## α-Ga$_{2}$O$_{3}$
HISS results
calculated minimum direct energy gap: 6.056 eV
experiment: smallest direct gap 5.32 eV (corundum)